Computed values

Task: estimate the r2SCAN result for SrAu2GaGe [P4/nmm, tetragonal].
Answer: second-order elastic constant C11 130 GPa, second-order elastic constant C12 38.0 GPa, second-order elastic constant C13 68.4 GPa, second-order elastic constant C33 120 GPa, second-order elastic constant C44 33.8 GPa and second-order elastic constant C66 18.8 GPa

Q: What does r2SCAN give for cubic lead scandium tantalate?
A: The position of the highest-frequency peak in the oxygen NQR spectrum is 0.273 MHz.

Task: estimate the r2SCAN result for Be2Ge2AsP3 [C2, monoclinic].
Answer: Ge 4s orbital occupancy per atom 1.3, centroid of the occupied Ge 4s PDOS (E_VBM = 0) -9.57 eV, Ge 4p orbital occupancy per atom 2.4, As 4s orbital occupancy per atom 1.4, centroid of the occupied As 4s PDOS (E_VBM = 0) -11.06 eV and As 4p orbital occupancy per atom 3.5

Task: estimate the r2SCAN result for Ba2Mg12Au7 [P-6, hexagonal].
Answer: second-order elastic constant C11 76.3 GPa, second-order elastic constant C12 42.1 GPa, second-order elastic constant C13 49.6 GPa, second-order elastic constant C33 68.9 GPa and second-order elastic constant C44 25.5 GPa

Q: What does r2SCAN give for CaPtF5 [C2/c, monoclinic]?
A: The magnetic moment is 0.00 μB per atom.

Q: What does r2SCAN give for V5W5Cr2 [C2/m, monoclinic]?
A: The Drude plasma frequency is 5.36 eV, the rms band velocity at the Fermi level is 5.01 ×10⁵ m/s, the resistivity–mean free path product (ρλ) is 9.27 ×10⁻¹⁶ Ω m², the smallest intraband plasma frequency is 4.88 eV, the max. plasma freq. is 5.83 eV and the resistivity × MFP along the best axis is 7.87 ×10⁻¹⁶ Ω m².

Q: What does r2SCAN give for MgAu5Te [P4/mmm]?
A: The bulk modulus B0 is 102 GPa.

Task: estimate the r2SCAN result for MgHf5Co6 [Immm, orthorhombic].
Answer: worst-axis resistivity scaling figure of merit ρ0 × λ 29.4 ×10⁻¹⁶ Ω m² and spin polarization of the current 71 %

Q: What does HSE06 give for BaF3 [Pmmn, orthorhombic]?
A: The calculated smallest direct gap is 3.86 eV.

Task: estimate the r2SCAN result for Ce2CoGa9Ge2 [P4/nmm, tetragonal].
Answer: average volume of cerium atoms by Bader partitioning 20.6 Å^3, average volume of cobalt atoms by Bader partitioning 14.1 Å^3, average volume of gallium atoms by Bader partitioning 18.2 Å^3 and average volume of germanium atoms by Bader partitioning 21.7 Å^3

Task: estimate the r2SCAN result for KYRuH6 [F-43m, cubic].
Answer: mean Bader charge on potassium atoms 0.73 e, mean Bader charge on yttrium atoms 2.05 e, mean Bader charge on ruthenium atoms 0.06 e and mean Bader charge on hydrogen atoms -0.47 e

Q: What does r2SCAN give for Pd3Pt3In2 [Pmmm, orthorhombic]?
A: The heat of formation is -0.46 eV/atom.